* clean, 2×1-reconstructed (001) face of silicon, band of the symmetric N-H stretch of NH2 bonded to Si (one mode per cell) at the reacting site after the step NH3(g) → NH2* + H* (at the two atoms of one dimer (bare Si and bare Si)), 2.4 nm² per periodic cell: r2SCAN+rVV10 (remark: the product may have lower forms) ν̃_harm 3517 cm^-1, anharmonic frequency (Morse estimate) 3358 cm^-1, ω_harm (D in place of H) 2542 cm^-1
* β-Si3N4(0001) with 6.0 NH2 and 6.0 NH per nm², band of the scissor of NH2 bonded to Si (2 modes per cell) at the reacting site before the step N-H* + SiH3(NiPr2) → N-SiH3* + HNiPr2, 1.5 nm² cell: r2SCAN+rVV10 (remark: such values missed their lab check in r2SCAN+rVV10) harmonic band position averaged over modes with intensities as weights 1528 cm^-1, ω_harm (D in place of H) 1144 cm^-1
* 4H-silicon carbide in P6₃mc, no. 186, boron atom occupying a silicon lattice site (B_Si), 4H polytype, charge -1, C3v symmetry, local vibrational mode: the highest of 3, mostly of atoms other than the defect's B, in a phonon gap: PBEsol at r2SCAN's lattice (remark: its lab check passed, but had no case like this) ν_harm 713 cm^-1
* α-cristobalite SiO₂(101) surface with 4.9 single silanol groups per nm², loss peak (mostly the O-H stretch of OH bonded to Si) in the infrared difference spectrum (after less before, reacting groups only, field normal to the surface, 20 cm-1 line width) of the step Mo(CO)6 → Mo(CO)5* + CO, 1.6 nm² per periodic cell: r2SCAN+rVV10 (remark: such values missed their lab check in r2SCAN+rVV10; the product may have lower forms) ν̃_harm 3773 cm^-1
* diamond-cubic Ge in Fd-3m, N on Ge's site next to interstitial H, at the measured lattice, charge 0, C3v symmetry, local vibrational mode: the 2nd highest of 4, a bend or wag of H across its bond to N, 2-fold degenerate: r²SCAN ν_harm 1080 cm^-1, harmonic vibrational frequency (64-site supercell, single k-point) 1071 cm^-1, harmonic vibrational frequency of the deuterated defect (H → D) 778 cm^-1, harmonic vibrational frequency with the defect's ¹⁴N replaced by ¹⁵N 1078 cm^-1
* bixbyite indium(III) oxide in Ia3̄, no. 206, carbon-hydrogen pair (C_O–Hᵢ), charge +1, C1 symmetry, local vibrational mode: the 2nd highest of 6, a bend or wag of H across its bond to C: r²SCAN ν_harm 1250 cm^-1, harmonic vibrational frequency of the deuterated defect (H → D) 943 cm^-1, ω_harm (¹²C → ¹³C at the defect's C) 1246 cm^-1, harmonic LVM frequency with one ¹⁶O located 1.49 Å from the defect C replaced by ¹⁸O 1247 cm^-1
* monoclinic hafnia, carbon-silicon pair (C_O–Si_Hf), charge +4, at a 3-fold site of O, C1 symmetry, local vibrational mode: the highest of 3, mainly a stretch of O-C: r²SCAN (remark: its lab check passed, but had no case like this) ν_harm 1519 cm^-1, ω_harm (¹²C → ¹³C at the defect's C) 1482 cm^-1, harmonic LVM frequency with one ¹⁶O located 1.26 Å from the defect C replaced by ¹⁸O 1489 cm^-1